r²SCAN predicts that Ta at the (11-24)[1-100] symmetric tilt grain boundary in hcp Ru (substituting for Ru, 3.1 solute atoms per nm²) has a shortest Ta-Ru distance of 2.76 Å, a Bader charge of the Ta solute of 1.37 e and an expansion normal to the boundary, relative to the clean one of 0.10 Å.